Computed values

Task: estimate the r²SCAN+rVV10 result for the reaction Hf(OtBu)4 → C16H35HfO4* + H* (by C-H scission, with the H going to the surface's N; Hf(OtBu)4 = tetrakis(tert-butoxo)hafnium) on pristine (100) surface of TiN (surface cell area 1.78 nm²) (remark: the product is barely a minimum).
Answer: H–N bond length of the newly formed bond in the product 1.06 Å